Calculations on Pb4SnS2Se3(010) in Cm, monoclinic (4.2 Å film) with r2SCAN yield a CBM depth below vacuum of 3.10 eV.
Calculations on BaV2O6(010) in C2/m, monoclinic (5.6 Å film) with PBEsol yield a CBM depth below vacuum of 3.95 eV.
Calculations on LaAlO3(001) in C2/c, monoclinic (11.3 Å film) with PBEsol yield a CBM depth below vacuum of 1.54 eV.
With r2SCAN, we obtain for KGdS2(11-20) in R-3m, rhombohedral (8.1 Å film) a CBM depth below vacuum of 2.15 eV.
With r2SCAN, we obtain for Ag2CdSiS3Se(010) in Cm, monoclinic (15.7 Å film) a CBM depth below vacuum of 4.46 eV.
Calculations on CaV2O6(001) in C2/c, monoclinic (5.6 Å film) with HISS yield a CBM depth below vacuum of 4.89 eV.
With HISS, we obtain for an isolated sheet of CoAlCl6 in C2, monoclinic (1 layer) a CBM depth below vacuum of 4.85 eV.
With BEEF-vdW, we obtain for an isolated sheet of BiSb2GaSe6 in Cm, monoclinic (3 layers) (remark: doubtful) a CBM depth below vacuum of 5.21 eV.